Computed values

r²SCAN+rVV10 run on Rb3SrCd2Br9 (P-3m1) finished: electron mass (in the ab plane) = 0.28 m_e, electron mass (along c) = 0.40 m_e
r²SCAN+rVV10 run on Rb3Bi2USe6 (C2/m) finished: electron mass (along a) = 0.45 m_e, electron mass (along b) = 0.49 m_e, electron mass (normal to the ab plane) = 7.5 m_e
DFT (r2SCAN) run on K2NiF4-type Ca2SiO4 finished: electron mass (in the ab plane) = 0.59 m_e, electron mass (along c) = 0.77 m_e
DFT (r2SCAN) run on Na2PdIn2O6 (C2/m) finished: electron mass (along [101]) = 2.3 m_e, electron mass (along b) = 3.5 m_e, electron mass (at 2° from [10−1]) = 11 m_e
DFT (r2SCAN) run on CsBaZnF6 (Imma) finished: electron mass (along c) = 13 m_e, electron mass (along b) = 25 m_e, electron mass (along a) = 33 m_e
DFT (r2SCAN) run on HfTi2Ni4Sb4 (I-42m) finished: electron mass (in the ab plane) = 2.1 m_e, electron mass (along c) = 0.65 m_e
DFT (r2SCAN) run on Cu6GeMoS8 (P63mc) finished: electron mass (in the ab plane) = 5.9 m_e, electron mass (along c) = 10 m_e
DFT (r2SCAN) run on Na4Tl3AgO8 (C2/m) finished: electron mass (along b) = 1.1 m_e, electron mass (at 2° from c) = 1.9 m_e, electron mass (at 2° from the normal to the bc plane) = 13 m_e
r²SCAN+U+rVV10 run on MnIn3Br5 (I4/mcm) finished: electron mass (in the ab plane) = 0.57 m_e, electron mass (along c) = 3.1 m_e
r²SCAN+rVV10 run on C4H12Cl4FeP (P63mc) finished: electron mass (in the ab plane) = 46 m_e, electron mass (along c) = 12 m_e
r²SCAN+rVV10 run on BaAgP (P-6m2) finished: electron mass (in the ab plane) = 1.7 m_e, electron mass (along c) = 1.0 m_e
r²SCAN+rVV10 run on C14H18O2 (P-1) finished: electron mass (at 8° from a) = 4.0 m_e, electron mass (along [111]) = 12 m_e